DFT results

trigonal Be2HgCdS4 (space group P3m1) | PBE | C13: 42.15 GPa | C33: 166.3 GPa | C44: 25.75 GPa | VRH Poisson's ratio: 0.310 | longitudinal wave speed c_L in a polycrystal: 4.572 km/s | transverse wave speed c_T in a polycrystalline solid: 2.398 km/s
hexagonal Al2SeS (space group P6_3mc) | PBE+D3(BJ) | C13: 9.76 GPa | C33: 37.84 GPa | C44: 8.64 GPa | VRH Poisson's ratio: 0.252
rhombohedral Al4PAs3 (space group R3m) | PBE | C13: 35.19 GPa | C33: 142.4 GPa | C44: 36.70 GPa | VRH Poisson's ratio: 0.255 | empirical-model Hv: 6.274 GPa | longitudinal wave speed c_L in a polycrystal: 6.182 km/s
tetragonal SnPb2Ge (space group P-4m2) | r2SCAN | C13: 29.96 GPa | C33: 53.90 GPa | C44: 23.61 GPa | VRH Poisson's ratio: 0.297 | longitudinal wave speed c_L in a polycrystal: 2.941 km/s | transverse wave speed c_T in a polycrystalline solid: 1.579 km/s